First-principles data

crystal & symmetry & case & theory & remark & result & measured \\
\hline
Gd$_3$NbO$_7$ & C222$_1$ & - & DFT (PBEsol) & signs depend on the cell's orientation & piezoelectric strain coefficient (d14) -1.5 pC/N; piezoelectric strain coefficient (d25) 0.9 pC/N; piezoelectric strain coefficient (d36) -8.6 pC/N & - \\
antifluorite Mg$_2$Ge & - & - & DFT (r2SCAN) & - & static permittivity 19.6 & static permittivity 21.7 \\
gamma-eucryptite (LiAlSiO$_4$) & - & at 600 K & DFT (r2SCAN) & - & frequency below which heat is carried in 100 nm grains (50%) 79 cm-1; frequency below which heat is carried in 100 nm grains (90%) 279 cm-1 & - \\
wurtz-stannite AgCd$_2$GaSe$_4$ & Pmn2$_1$ & - & r2SCAN+rVV10 & - & nearest neighbours (Ga–Se) 2.41 Å; nearest neighbours (Cd–Se) 2.63 Å; nearest neighbours (Ag–Se) 2.64 Å & - \\
SrV$_4$O$_{10}$ & P-1 & - & r2SCAN+U & - & rms displacement at 298 K (O, a) 0.089 Å; rms displacement at 298 K (O, b) 0.091 Å; rms displacement at 298 K (O, c) 0.097 Å & - \\
Ag$_3$Bi$_3$TiS$_8$ & R-3m & n-type conduction & HSE06+SOC & - & Seebeck coefficient at 300 K (doping 1e+18 per cm³) -460 μV/K; Seebeck coefficient at 300 K (doping 1e+19 per cm³) -273 μV/K; Seebeck coefficient at 300 K (doping 1e+20 per cm³) -151 μV/K; Seebeck coefficient at 300 K (doping 1e+21 per cm³) -96 μV/K & - \\
Sr$_2$MgBiSb & Cmc2$_1$ & - & r2SCAN+rVV10 & - & rms displacement at 298 K (Bi, a) 0.095 Å; rms displacement at 298 K (Bi, b) 0.108 Å; rms displacement at 298 K (Bi, c) 0.168 Å; rms displacement at 298 K (Sb, a) 0.094 Å; rms displacement at 298 K (Sb, b) 0.111 Å; rms displacement at 298 K (Sb, c) 0.105 Å & - \\
YB$_2$C$_2$ & P4/mbm & - & DFT (r2SCAN) & - & energy of formation -0.54 eV/atom & - \\